With r²SCAN+rVV10, we obtain for MgSe3Zn2 in Imm2, #44 a calculated density of 4.60 g/cm3, a decomposition energy ΔE_d (compound minus competing phases) of 20 meV/atom and a cohesive energy of the solid of 3.24 eV/atom.